compound	symmetry	system	theory	remark	highest zone-center phonon [cm-1]
MnV2S6	C2/m	-	rVV10	without LO-TO splitting	428
InAlP2	P-4m2	-	BLYP	without LO-TO splitting	402
InSbO4	C2/m	-	r2SCAN	without LO-TO splitting	891
HfIr2In	I4/mmm	-	PBEsol	without LO-TO splitting	188
AgBiOTe	P4/nmm	-	MACE-MPA-0 (machine-learned potential)	without LO-TO splitting	357
CaNi3B	P4mm	-	r2SCAN	without LO-TO splitting	503
SnAs4Se7	P-3m1	-	rVV10	without LO-TO splitting	222
MgAuZn2Se4	I-42m	-	HSE06	without LO-TO splitting	277
Li3YSc2S3Te3	P31m	-	HISS	without LO-TO splitting	396
Rb3K2I5	Immm	-	r2SCAN	without LO-TO splitting	148
V5WC3	P3m1	-	MACE-MPA-0 (machine-learned potential)	without LO-TO splitting	559
SrMn2As2	P-3m1	at the lattice parameters of SrMn2P2	HSE06	doubtful: it relaxed to a cell whose proportions differ from the given one's by over 8%; without LO-TO splitting	228